| formula | space group | theory | result |
|---|---|---|---|
| hexagonal chromium monoarsenide | P6_3/mmc, hexagonal | DFT-r2SCAN | decomposition energy ΔE_d (compound minus competing phases) -106 meV per atom |
| Ta6O | C2/m | Ziman's formula (on r²SCAN's electron-phonon coupling, with PBEsol's spin-orbit correction) | r2SCAN phonon-limited temperature coefficient of resistivity α at 300 K with any correction for spin-orbit coupling 0.365 % per K |
| orthorhombic Ba2Nb2O7 | Cmcm, orthorhombic | r²SCANh | magnetic moment 0.00 μB/atom |
| hexagonal Zr2CBi | P6_3/mmc, hexagonal | DFT-r2SCAN | crystallographic density D_x 8.90 g/cm^3; decomposition energy ΔE_d (compound minus competing phases) 1 meV per atom; atomization energy per atom 6.07 eV atom⁻¹; DOS at the Fermi level 0.45 per eV per atom |